{"formula": "Si", "sg": "#227", "case": "vacancy-type Frank partial with interstitial Al at its core,, Burgers vector 1/3⟨111⟩, line along ⟨110⟩, fault plane (111), core structure: 5/7 ring, with every atom fourfold, one defect per 15.4 Å of line", "xc": "HSE06 on r2SCAN geometries", "remark": "the same calculation in r2SCAN missed its lab check", "binding energy to the dislocation (positive if they attract, Fermi level at mid-gap, charge 0 at the core and +1 in the bulk) [eV]": 1.58, "binding energy to the dislocation (positive if they attract, charge +1) [eV]": 1.48}